DFT results

HSE06@PBE run on GaAlIn4Te6, two-dimensional (2D) nanosheet finished: calculated direct band gap = 2.288 eV
HSE06@PBE run on Y2CsCAs (space group P4mm), +0.5% biaxial strain parallel to (001) finished: calculated direct band gap = 1.366 eV
HSEsol run on NbTaLi2O6 (space group R-3) finished: calculated direct band gap = 4.309 eV
DFT-LDA run on ZnCd3MgTe5 (space group Cm) finished: calculated direct band gap = 0.804 eV
HSEsol run on indium nitride, [0001] axis strained uniaxially by +1.6% finished: calculated direct band gap = 0.601 eV; vs experiment: unstrained InN (P63mc): band gap 0.67 eV
GW (G0W0 from PBE) run on Al3PAs2 (space group P3m1) finished: calculated direct band gap = 2.660 eV
HSE06@PBE run on inverse spinel Cd2SnO4 (space group Imma) finished: calculated direct band gap = 1.663 eV
DFT (PBE) run on WMoSe4, sheet finished: calculated direct band gap = 1.470 eV